{"compound": "Sr2H2IBr", "space_group": "P4mm", "method": "r²SCAN+rVV10", "electron effective mass m* [mₑ]": 0.52}
{"compound": "C₁₂H₁₂N₄", "space_group": "P2₁/c, No. 14", "method": "r²SCAN+rVV10", "electron effective mass m* [mₑ]": 3.50}
{"compound": "yttrium fluoroselenide (YSeF)", "space_group": "P4/nmm, No. 129", "method": "r2SCAN", "electron effective mass m* [mₑ]": 0.41}
{"compound": "C₁₃H₁₆BNO₂", "space_group": "C2/c, No. 15", "method": "r²SCAN+rVV10", "electron effective mass m* [mₑ]": 3.50}
{"compound": "NdPaN₂Se", "space_group": "I4mm, No. 107", "method": "r2SCAN", "electron effective mass m* [mₑ]": 1.70}
{"compound": "C₂₆H₃₈N₂", "space_group": "P1̄, No. 2", "method": "r²SCAN+rVV10", "electron effective mass m* [mₑ]": 3.40}
{"compound": "6H-Ba₃ErRu₂O₉", "method": "r2SCAN", "electron effective mass m* [mₑ]": 9.50}
{"compound": "C12H24N6O6S4", "space_group": "P-1", "method": "r²SCAN+rVV10", "electron effective mass m* [mₑ]": 4.30}
{"compound": "PuOF2", "space_group": "C2/c", "method": "r2SCAN", "electron effective mass m* [mₑ]": 9.00}
{"compound": "AgSe₃I", "space_group": "Pmna, No. 53", "method": "r²SCAN+rVV10", "electron effective mass m* [mₑ]": 0.62}
{"compound": "cesium lanthanum yttrium selenide (Cs₂LaYSe₄)", "space_group": "P3̄m1, No. 164", "method": "r²SCAN+rVV10", "electron effective mass m* [mₑ]": 0.58}
{"compound": "thallium cadmium hafnium fluoride (TlCdHfF₇)", "space_group": "Cmcm, No. 63", "method": "r2SCAN", "electron effective mass m* [mₑ]": 0.98}
{"compound": "magnesium gallium selenide (MgGa₂Se₄)", "space_group": "I4̄2m, No. 121", "method": "r²SCAN+rVV10", "electron effective mass m* [mₑ]": 0.18}
{"compound": "lithium chromium vanadium sulfide (Li₂CrVS₄)", "space_group": "C2/m, No. 12", "method": "r2SCAN", "electron effective mass m* [mₑ]": 3.20}
{"compound": "NH₄BAsO₄F", "space_group": "Cc, No. 9", "method": "r²SCAN+rVV10", "electron effective mass m* [mₑ]": 0.65}
{"compound": "KPaTe₂Cl", "space_group": "P2₁/m, No. 11", "method": "r²SCAN+rVV10", "electron effective mass m* [mₑ]": 16.00}
{"compound": "neodymium molybdenum rhenium oxide (NdMoReO₈)", "space_group": "P2₁/c, No. 14", "method": "r2SCAN", "electron effective mass m* [mₑ]": 4.00}
{"compound": "copper tantalum sulfide (CuTaS₃)", "space_group": "P2₁/m, No. 11", "method": "r²SCAN+rVV10", "electron effective mass m* [mₑ]": 0.55}
{"compound": "polonium tetrafluoride (PoF₄)", "space_group": "I4₁/amd, No. 141", "method": "r2SCAN", "electron effective mass m* [mₑ]": 2.20}
{"compound": "sodium strontium uranium bromide (Na₂SrUBr₈)", "space_group": "P2/m, No. 10", "method": "r²SCAN+U", "electron effective mass m* [mₑ]": 14.00}
{"compound": "gadolinium dioxymonocyanamide (Gd₂O₂(CN₂))", "space_group": "P6₃/mmc, No. 194", "method": "r2SCAN", "electron effective mass m* [mₑ]": 6.00}
{"compound": "Tl₅Br₂F₃", "space_group": "C2/m, No. 12", "method": "r²SCAN+rVV10", "electron effective mass m* [mₑ]": 0.70}
{"compound": "Li2PdP4O12", "space_group": "P-1", "method": "r2SCAN", "electron effective mass m* [mₑ]": 27.00}
{"compound": "rubidium magnesium manganese chloride (Rb₃Mg₂MnCl₉)", "space_group": "P3̄m1, No. 164", "method": "r²SCAN+U+rVV10", "electron effective mass m* [mₑ]": 1.00}